Computed values

Calculations on the C–W complex (C_O–W_Hf) in baddeleyite-type hafnium oxide with DFT-r2SCAN (remark: the host may rearrange around C_O–W_Hf(+4); C_O–W_Hf can rearrange into a lower defect) yield a complex binding energy for C_O (q = +3) + W_Hf (q = +1) -> (C_O–W_Hf) (q = +4) (positive means attraction) of 0.40 eV.

With PBE0, we obtain for Si on Zr's site next to interstitial O in monoclinic ZrO2 (space group P21/c) (remark: the host may rearrange around Si_Zr–O_i(+2)) a complex binding energy for Si_Zr (q = 0) + O_i (q = +2) -> (Si_Zr–O_i) (q = +2) (positive means attraction) of 1.01 eV.